First-principles data

formula  symmetry  method  result
MoCs2OF5  I4mm  PBEsol  G_H 5.52 GPa; E_Hill 14.70 GPa; single-crystal elastic constant C11 23.09 GPa; single-crystal elastic constant C12 11.10 GPa; single-crystal elastic constant C13 10.80 GPa; single-crystal elastic constant C33 20.49 GPa
Li3CsBr4  Pm-3m  PBEsol  G_H 8.94 GPa; E_Hill 23.14 GPa; highest phonon frequency at q = 0 for the cell used in the calculation 186.0 cm⁻¹; ν_VRH 0.294; isotropic aggregate V_P 3.115 km/s; v_t (polycrystal) 1.681 km/s